DFT results

tetragonal zirconia / DD-RSH-CAM / calculated maximum gap around the Fermi energy: 6.804 eV / calculated electronic gap between occupied and empty levels: 6.804 eV [experiment: band gap = 5.8 eV (tetragonal)]
ZrAgAl, (100) film, about 11 Å thick, with Cu for the outermost Ag / GGA-PBEsol / DOS within ~0.2 eV of E_F: 0.759 states/eV per atom
Al₃In₃As₄Sb₂ (space group Cm), Sn incorporated on the In sublattice (Sn_In) (next to 2 As and 2 Sb), substituted fraction x = 1/9 / r²SCAN / calculated maximum gap around the Fermi energy: 0.447 eV / calculated electronic gap between occupied and empty levels: 0.000 eV
In₃La₉O₂ (space group P3̄m1) / r²SCAN / DOS within ~0.4 eV of E_F: 0.878 states/eV per atom